Computed values

- MoO2F2* dissociation to MoOF2* + O* on Si/Mo(110) with 10.7 Si atoms/nm², 1.12 nm² cell: optB88-vdW//rev-vdW-DF2 (remark: the same calculation in rev-vdW-DF2 missed its lab check on clean surfaces' barriers; the surface itself rearranges; an adsorbed state may be short-lived; the barrier may be too high, as the path starts above the reactants' lowest state) Ea from the adsorbed reactant 1.13 eV
- Ni(CO)4* → Ni(CO)3* + CO* on the (110) face of NiAl, Al/Ni-terminated, with 5.3 CH3 nm⁻² preadsorbed, 0.94 nm² cell: r2SCAN+rVV10//rev-vdW-DF2 (remark: the same calculation in rev-vdW-DF2 missed its lab check on clean surfaces' barriers) Ea from the adsorbed reactant 0.19 eV
- elementary step CH2CHCH2* → CH2CHCH* + H* on RhAl(110) (Al/Rh termination, Al(CH3) precoverage 4.0 nm⁻²), 1.01 nm² cell: RPBE//rev-vdW-DF2 Ea from the adsorbed reactant 1.21 eV, activation barrier for the back reaction starting from separately adsorbed products 0.52 eV, transition-state destabilisation relative to the clean surface, both energies referenced to the gas (positive = less stable) 0.42 eV
- the reaction Ru(CH3)Cp(CO)2* → Ru(CH3)Cp(CO)* + CO* on Ru(0001) precovered with 7.5 NH per nm², 1.59 nm² cell: optB88-vdW//rev-vdW-DF2 (remark: the same calculation in rev-vdW-DF2 missed its lab check on clean surfaces' barriers; the layer has a lower arrangement that the search missed) Ea from the adsorbed reactant 0.13 eV, ETS relative to the gas-phase reactant -1.89 eV, transition-state destabilisation relative to the clean surface, both energies referenced to the gas (positive = less stable) 0.69 eV
- reaction Pt(CH2CHCH2)2* → Pt(CH2CHCH2)(CH2CHCH)* + H* on Si-terminated PtSi(011) (axes b < a < c) precovered with 3.8 CH3 per nm², 1.58 nm² cell: optB88-vdW//rev-vdW-DF2 (remark: the same calculation in rev-vdW-DF2 missed its lab check on clean surfaces' barriers; the layer rearranges into a higher form than its reference, and a lower one may exist; the barrier may be too high, as the path starts above the reactants' lowest state; the barrier may be too low, as DFT didn't follow the whole path) Ea from the adsorbed reactant 1.41 eV
- the reaction SiH3Cl* → SiH2Cl* + H* on Ni-terminated δ-Ni2Si(100) (axes b < a < c) precovered with 5.7 Cl per nm², 1.05 nm² cell: r2SCAN+rVV10//rev-vdW-DF2 (remark: the same calculation in rev-vdW-DF2 missed its lab check on clean surfaces' barriers; the layer rearranges into a higher form than its reference, and a lower one may exist; the barrier may be too high, as the path starts above the reactants' lowest state) Ea from the adsorbed reactant 0.39 eV
- splitting of adsorbed cyclo[CH(SiI2)CHCHCHCH] into adsorbed Cp and adsorbed SiI2 on the Co/Si-terminated (110) facet of CoSi2: r2SCAN+rVV10//rev-vdW-DF2 (remark: the same calculation in rev-vdW-DF2 missed its lab check; further bonds break past the saddle) Ea from the adsorbed reactant 0.76 eV
- Pt(CH3)* → Pt(CH2)* + H* on Pt(111): r2SCAN+rVV10//rev-vdW-DF2 (remark: the same calculation in rev-vdW-DF2 missed its lab check; the barrier may be too low, as DFT didn't follow the whole path) Ea from the adsorbed reactant 0.79 eV
- reaction Hf(CH3O)(MeCp)(CH3)* → Hf(MeCp)(CH3)* + CH3O* on Hf/N-terminated HfN(100): r2SCAN+rVV10//rev-vdW-DF2 (remark: the same calculation in rev-vdW-DF2 missed its lab check) Ea from the adsorbed reactant 1.16 eV
- reaction Al(N(CH3)2)3* → Al(N(CH3)2)2* + N(CH3)2* on Al/Sc-terminated Al3Sc(111) precovered with 2.0 acac per nm², 2.03 nm² cell, acac: acetylacetonate: optB88-vdW//rev-vdW-DF2 (remark: the same calculation in rev-vdW-DF2 missed its lab check on clean surfaces' barriers; the layer rearranges into a higher form than its reference, and a lower one may exist) Ea from the adsorbed reactant 0.79 eV
- reaction tmm* → CH2C(CH)CH2* + H* on Al-terminated Ni2Al3(10-11), tmm: trimethylenemethane: rev-vdW-DF2 (remark: this method missed its lab check) Ea from the adsorbed reactant 1.90 eV
- the reaction CF3C(O)2CHC(CF3)O* → hfac* + O* on Rh(100), hfac: hexafluoroacetylacetonate: rev-vdW-DF2 (remark: this method missed its lab check; the barrier may be too low, as DFT didn't follow the whole path) Ea from the adsorbed reactant 0.41 eV
- reaction Ir(C2H4)2(Cp)* → Ir(C2H4)2* + (Cp)* on Ir(211) precovered with 7.7 O per nm², 1.82 nm² cell: r2SCAN+rVV10//rev-vdW-DF2 (remark: the same calculation in rev-vdW-DF2 missed its lab check on clean surfaces' barriers; the barrier may be too high, as the path starts above the reactants' lowest state; a lower path may have been missed; DFT didn't follow the whole path) Ea from the adsorbed reactant 1.26 eV
- dissociation of N(CH3)2* into CH3NCH2* and H* on the Al-terminated θ-CuAl2(001) surface precovered with 13.7 O atoms/nm², 1.46 nm² cell: RPBE//rev-vdW-DF2 (remark: the surface itself rearranges; the layer rearranges into a lower form than its reference; the layer has a lower arrangement that the search missed; the barrier may be too high, as the path starts above the reactants' lowest state; counts from the reactant's rearranged layer; the top may be too high, as its layer is in a higher form than the reactant's; may include a further rebuilding of the surface) Ea from the adsorbed reactant 2.25 eV
- the reaction SiI3OCH(CH3)2* → CH3CH(CH3)O* + SiI3* on Si-terminated C49-TiSi2(021) (axes a < c < b): RPBE//rev-vdW-DF2 (remark: only an estimate, as no saddle converged; further bonds break past the saddle; the reactant is unbound in this method, so this means little) Ea from the adsorbed reactant 0.59 eV
- reaction Ru(Me-amd)2(CO)2* → Ru(CH3NC(CH3)NCH2)(Me-amd)(CO)2* + H* on Al-terminated RuAl(100) precovered with 13.6 H per nm², 1.61 nm² cell, Me-amd: N,N'-dimethylacetamidinate: rev-vdW-DF2 (remark: this method missed its lab check on clean surfaces' barriers) Ea from the adsorbed reactant 0.97 eV, ETS relative to the gas-phase reactant -2.56 eV
- the reaction Rh(Cp)* → Rh(cyclo[CCHCHCHCH])* + H* on Si-terminated MnP-type RhSi(011) (axes b < a < c) precovered with 15.2 Si per nm², 1.58 nm² cell: r2SCAN+rVV10//rev-vdW-DF2 (remark: the same calculation in rev-vdW-DF2 missed its lab check on clean surfaces' barriers; the surface itself rearranges) Ea from the adsorbed reactant 1.31 eV
- dissociation of adsorbed SiHCl3 into adsorbed SiHCl2 and adsorbed Cl on the Si-terminated (10-12) surface of TaSi2 precovered with 7.9 Cl per nm², 1.53 nm² cell: optB88-vdW//rev-vdW-DF2 (remark: the same calculation in rev-vdW-DF2 missed its lab check on clean surfaces' barriers; the surface itself rearranges; the layer rearranges into a lower form than its reference; the layer has a lower arrangement that the search missed; counts from the reactant's rearranged layer; the top may be too high, as its layer is in a higher form than the reactant's; may include a further rebuilding of the surface) Ea from the adsorbed reactant 1.83 eV
- reaction CHCHC* → CHC* + CH* on Al-terminated D0₂₃-ZrAl3(110): rev-vdW-DF2 (remark: this method missed its lab check) Ea from the adsorbed reactant 1.36 eV
- the reaction Ni(dmap)2* → Ni(CH3N(CH3)CHCH(CH3)O)(dmap)* + H* on Ni/Si-terminated NiSi(111) precovered with 7.8 Ni per nm², 1.54 nm² cell, dmap: 1-dimethylamino-2-propoxide: optB88-vdW//rev-vdW-DF2 (remark: the same calculation in rev-vdW-DF2 missed its lab check on clean surfaces' barriers) Ea from the adsorbed reactant 1.70 eV, ETS relative to the gas-phase reactant -1.77 eV
- reaction Al(Me-amd)(C2H5)* → Al(C2H5)* + Me-amd* on Al/Cu-terminated η2-CuAl(001) (axes b < c < a), Me-amd: N,N'-dimethylacetamidinate: optB88-vdW//rev-vdW-DF2 (remark: the same calculation in rev-vdW-DF2 missed its lab check) Ea from the adsorbed reactant 1.06 eV
- reaction Ir(C2H4)2(Cp)* → Ir(cyclo[CCHCHCHCH])(C2H4)2* + H* on Si-terminated IrSi(011) (axes b < a < c): r2SCAN+rVV10//rev-vdW-DF2 (remark: the same calculation in rev-vdW-DF2 missed its lab check; the barrier may be far too high, as the path may not begin at the reactant's lowest pose) Ea from the adsorbed reactant 1.40 eV
- SiH2Cl–H bond-breaking step SiH3Cl* → SiH2Cl* + H* on Si-terminated NiSi2(111) with 1.7 PF3 nm⁻² preadsorbed, 1.15 nm² cell: r2SCAN+rVV10//rev-vdW-DF2 (remark: the same calculation in rev-vdW-DF2 missed its lab check on clean surfaces' barriers) Ea from the adsorbed reactant 0.59 eV, ETS relative to the gas-phase reactant 0.29 eV, transition-state destabilisation relative to the clean surface, both energies referenced to the gas (positive = less stable) 0.03 eV
- surface reaction MoF5_ads → MoF4_ads + F_ads on tetragonal MoSi2(110) terminated by both Mo and Si atoms: RPBE//rev-vdW-DF2 (remark: it probably has a faster way to split) Ea from the adsorbed reactant 0.36 eV, ETS relative to the gas-phase reactant -1.77 eV
- cyclo[C(CH3)(SiH3)CHCHCHCH]* → (MeCp)* + SiH3* on the Si-terminated ZrSi2(021) surface (axes c < a < b): r2SCAN+rVV10//rev-vdW-DF2 (remark: the same calculation in rev-vdW-DF2 missed its lab check) Ea from the adsorbed reactant 0.63 eV, ETS relative to the gas-phase reactant -0.83 eV
- reaction (Cp)* → cyclo[CCHCHCHCH]* + H* on Si-terminated HfSi(210) (axes b < c < a): RPBE//rev-vdW-DF2 Ea from the adsorbed reactant 1.67 eV